First-principles data

Compound & Space group & Case & Method & Remark & Result \\
\hline
Zr$_{4}$RuAlC$_{2}$ (zirconium ruthenium aluminum carbide) & P-6m2 & P = 12 GPa & SCAN & - & density of states within about 0.2 eV of the Fermi energy 0.570 states/eV per atom \\
TaPt$_{2}$S$_{3}$Se$_{3}$ & Cm & biaxially strained by +2.4% in the (100) plane & HSE06+D3(BJ) & - & density of states within about 0.2 eV of the Fermi energy 0.302 states/eV per atom \\
Hf4Pt3Au & Pm & - & PBEsol & - & density of states within about 0.2 eV of the Fermi energy 0.496 states/eV per atom \\
Tl2AsBi & I-42d & - & MN15-L & - & density of states within about 0.2 eV of the Fermi energy 0.159 states/eV per atom \\
FePdNi$_{4}$ intermetallic & C2/m & - & PBEsol & - & density of states within about 0.2 eV of the Fermi energy 0.921 states/eV per atom; spin polarisation in the vicinity of the Fermi level -66.08 %; largest atomic spin magnetic moment 2.835 Bohr magnetons \\
Ta$_{4}$IrZn$_{3}$ intermetallic & Pmmm & - & PBEsol & - & density of states within about 0.2 eV of the Fermi energy 0.509 states/eV per atom; Voigt–Reuss–Hill shear modulus 75.33 GPa; Young's modulus E in the Hill approximation 200.6 GPa; Poisson's ratio (Hill) 0.332; longitudinal wave velocity of the polycrystalline aggregate 4.483 km s⁻¹; polycrystalline shear wave velocity 2.250 km s⁻¹ \\
Ba$_{2}$CaTaO$_{6}$ (barium calcium tantalum oxide) & C2/m & biaxially strained by -1% in the (001) plane & MS1 & - & density of states within about 0.2 eV of the Fermi energy 0.936 states/eV per atom; elastic strain energy 1.755 meV per atom; half-trace of the in-plane stress tensor (compression negative) -1.674 GPa \\
PdNi$_{2}$Zn intermetallic & P4/mmm & - & PBEsol+SOC & - & density of states within about 0.2 eV of the Fermi energy 1.008 states/eV per atom; largest atomic spin magnetic moment 0.488 Bohr magnetons; maximum magnitude of the site-projected orbital moment 0.035 Bohr magnetons \\
TaW2B4 & Immm & +2.25% shear strain between [100] and [010] & LDA & - & density of states within about 0.2 eV of the Fermi energy 0.299 states/eV per atom; elastic strain energy 4.202 meV per atom; shear stress component 6.262 GPa \\
SrLaRu$_{2}$Ge$_{2}$ (strontium lanthanum ruthenium germanide) & P4mm & - & PBEsol & - & density of states within about 0.2 eV of the Fermi energy 0.752 states/eV per atom \\
Li$_{4}$MnPd$_{5}$ intermetallic & P4/mmm & - & PBEsol & not the ground state; doubtful: two programs disagree under PBEsol & density of states within about 0.2 eV of the Fermi energy 0.328 states/eV per atom; largest atomic spin magnetic moment 3.862 Bohr magnetons \\
BaMgCu2P2 & P-3m1 & +3% biaxial strain in the (10-10) plane, other dimensions held & r²SCAN & - & density of states within about 0.2 eV of the Fermi energy 0.090 states/eV per atom; elastic strain energy 17.10 meV per atom; half-trace of the in-plane stress tensor (compression negative) 4.695 GPa \\